First-principles data

hydroxylated α-cristobalite SiO2(101) (single silanols, 4.9 OH/nm²), band of the symmetric C-H stretch of CH3 bonded to Hf (one mode per cell) at the reacting site after the step O-H* + Hf(MeCp)2Me(OMe) → O-Hf(MeCp)2Me* + MeOH, cell area 1.6 nm²
functional: r2SCAN+rVV10
remark: the product may have lower forms
mean length of the stretching bonds: 1.097 Å
Cartesian force constant between the bond's two atoms (along the bond): 29.3 eV/Å²

SrF2(111), reaction Sr* + F* + Ga(NMe2)3(g) → Sr(NMe2)* + GaF(NMe2)2(g) at a top Sr atom (originally bonded to 7 F), 1.29 nm² cell
functional: rev-vdW-DF2//r2SCAN+rVV10
remark: not checked against measurements
reaction energy of the ligand's uptake: 1.52 eV

2D Ga2Te3 monolayer of the α-In2Se3 structure type, lowest-energy configuration from a 2 × 2 cell search at the polar-phase lattice constants, P1
functional: r2SCAN+rVV10
remark: not checked against measurements; the polar form is unstable; only roughly relaxed, and may have returned to the polar or another known form
magnitude of the electrostatic potential step across it: 0.08 V
thickness between its outer atomic planes: 8.08 Å

4H-SiC [P63mc], Mg-P pair (Mg_Si–P_Si), 4H polytype, 0 charge state, C1 symmetry
functional: PBEsol at r2SCAN's lattice
bond length P-C (the shortest at the defect): 1.743 Å

monoclinic HfO2 [P21/c], In-Sn pair (In_Hf–Sn_Hf), charge 0, spin 1/2, about C1 symmetry, nucleus: In with 7 O at 2.10 to 2.38 Å, part of the defect, 2.22 Å from the atom with the most spin
functional: PBEsol on HSE06 geometries
remark: a lower, rearranged state exists; the isotropic part lacks core polarization
isotropic ¹¹⁵In hyperfine coupling a: -68.3 MHz
axial ¹¹⁵In hyperfine coupling b (A∥ = a + 2b): -1.21 MHz

O-site F dopant in a-InGaZnO4 (270 K/ps quench)
functional: DD-PBE0
remark: a learned potential made the glass; not checked against measurements; a lower hop is often missed; one hop doesn't show how mobile it is
standard deviation over sites of the lowest single-hop barrier (charge +1, F moves to another place): 0.59 eV

amorphous indium gallium zinc oxide with an atomic ratio of In:Ga:Zn = 1:2:1, O atom (bonded to 1 In, 2 Ga and 1 Zn; 3.89 Å from the defect) at an O vacancy (charge +2; the missing O was bonded to 2 Ga and 2 Zn; nearest metals Ga at 2.1 Å, Zn at 2.2 Å, Zn at 2.5 Å, Ga at 2.6 Å and Ga at 3.4 Å)
functional: r2SCAN meta-GGA
remark: not checked against measurements; a learned potential made the glass; without the cell's charged background, about 0.2 eV higher per unit of positive charge; with the core hole its sign may differ
initial-state O 1s binding-energy shift (relative to its element's mean in the defect-free film): 0.66 eV
initial-state O 1s binding-energy shift (relative to the same atom without the defect): 0.14 eV

N-decorated O vacancy near the interface of amorphous SiO2 on amorphous InGaZnO4 (interface model 2), d_int = 0.5 Å (in a-SiO2, from interface #2)
functional: TASK
remark: one site in one model; one charge is only metastable; the passivant doesn't stay bonded at the defect; includes a wider rearrangement of the stack; an unsure charge correction; the same calculation in HSE06 missed its lab check
transition level above valence band of amorphous InGaZnO4 (+5/+4): -0.37 eV

pristine (010) facet of Pnma NiSi (smallest lattice constant b), surface Si atom (bonded to 4 Ni and Si, and to Br of the adsorbate; 0.1 Å above the adsorbate-free surface's top heavy atom; one of 2 alike) beside reacted TiBr4 (split into Br3Ti (on Ni and Si) and Br (on Si)), surface coverage 0.89 nm⁻²
functional: r2SCAN on r2SCAN+rVV10 geometries
remark: the thin slab distorts; the surface is metastable, as it has a lower form; other products may be lower
Bader charge of Si (ground state): 0.78 e
Bader charge of Si (with the core hole, counting its charge): -0.07 e
range of the initial-state Si 2p3/2 shifts over the like atoms (highest less lowest): 0.09 eV

Ni(CO)4(a) → Ni(CO)3(a) + CO(a) on Si-terminated NiSi2(111) with 5.2 adsorbed CO per nm², surface cell area 1.15 nm²
functional: rev-vdW-DF2
remark: this method missed its lab check on clean surfaces' barriers; the surface itself rearranges; any barrier to entering the layer is left out
energy of the transition state relative to the gas-phase reactant: -0.03 eV

AlN, Pt on the Al site, charge state +1, 2 unpaired electrons, free-carrier scattering neglected, directionally averaged
functional: PBEsol (partly with r2SCAN force constants) + T-matrix and Boltzmann transport
remark: the same calculation in r2SCAN missed its lab check on dopants that give free carriers; the defect's scattering is probably a little low; leaves out scattering by the defect's spin or reorientation
threshold defect concentration (lowering the lattice thermal conductivity at 300 K by 10%): 1.7e+18 cm⁻³
threshold defect concentration (lowering the lattice thermal conductivity at 300 K by 50%): 3.6e+19 cm⁻³

NbAs [I41md], suspended (112)-oriented film, 0.68 nm in thickness,, 6 atomic layers thick, inequivalent surfaces, Nb-terminated top covered by an ordered nitrogen overlayer at 3.2 atoms nm⁻²
functional: PBEsol on rescaled r2SCAN geometries
remark: this method missed its lab check on elements' work functions
work function (mean of the top and bottom faces): 4.72 eV